zirconium vanadium selenide (ZrV2Se4) (Cm) was studied in r²SCAN, where its hole mass (at 4° from the normal to the bc plane) equals 2.6 m_e, its hole mass (along b) equals 2.9 m_e and its hole mass (at 4° from c) equals 4.0 m_e. SnP2O6 (P21/c) was studied in r²SCAN+rVV10, where its hole mass (at 17° from c) equals 2.6 m_e, its hole mass (at 17° from the normal to the bc plane) equals 8.3 m_e and its hole mass (along b) equals 10 m_e. Within r²SCAN+rVV10, cobalt scandium bromide (CoSc7Br12) (R-3) is found to have a hole mass (in the ab plane) of 4.5 m_e and a hole mass (along c) of 3.9 m_e. CuZn(SeO3)2 (P21/c) was studied in r²SCAN, where its hole mass (at 5° from the normal to the bc plane) equals 1.8 m_e, its hole mass (at 5° from c) equals 6.6 m_e and its hole mass (along b) equals 7.0 m_e. Within r²SCAN+U, Co2CrV3(PO4)6 (P1) is found to have a hole mass (at 11° from c) of 4.6 m_e and a hole mass (at 17° from the normal to the bc plane) of 22 m_e. Within r²SCAN, Cs2HfTe3O12 (R-3m) is found to have a hole mass (in the ab plane) of 5.9 m_e and a hole mass (along c) of 1.5 m_e. SrLaMgTaO6 (Pc) was studied in r²SCAN, where its hole mass (at 5° from the normal to the bc plane) equals 6.1 m_e, its hole mass (along b) equals 6.5 m_e and its hole mass (at 5° from c) equals 8.2 m_e. Within r²SCAN+rVV10, cesium lanthanum neodymium selenide (Cs3LaNd2Se6) (C2/m) is found to have a hole mass (along a) of 0.65 m_e, a hole mass (along b) of 0.66 m_e and a hole mass (normal to the ab plane) of 3.5 m_e. rubidium palladium bromide (Rb3Pd2Br7) (I4/mmm) was studied in r²SCAN+rVV10, where its hole mass (in the ab plane) equals 0.14 m_e and its hole mass (along c) equals 29 m_e. Within r²SCAN+rVV10, PoCl (C2/m) is found to have a hole mass (at 7° from the normal to the ab plane) of 0.48 m_e, a hole mass (along b) of 2.8 m_e and a hole mass (at 7° from a) of 8.0 m_e. sodium thallium technetium chloride (NaTlTcCl6) (P-31c) was studied in r²SCAN+rVV10, where its hole mass (in the ab plane) equals 3.0 m_e and its hole mass (along c) equals 1.4 m_e. Within r²SCAN, sodium lithium zinc fluoride (NaLiZnF4) (Cmcm) is found to have a hole mass (along a) of 4.9 m_e, a hole mass (along b) of 26 m_e and a hole mass (along c) of 31 m_e. Within r²SCAN, LiGeBS4 (I-4) is found to have a hole mass (in the ab plane) of 1.2 m_e and a hole mass (along c) of 0.71 m_e. uranium neptunium chloride (UNpCl6) (R-3) was studied in r²SCAN+U, where its hole mass (along c) equals 37 m_e. Within r²SCAN, Na2Sn(C2O4)2 (C2/c) is found to have a hole mass (at 2° from a) of 1.8 m_e, a hole mass (along b) of 9.4 m_e and a hole mass (at 2° from the normal to the ab plane) of 26 m_e. CsRbTeF6 (P3) was studied in r²SCAN, where its hole mass (in the ab plane) equals 8.2 m_e and its hole mass (along c) equals 16 m_e.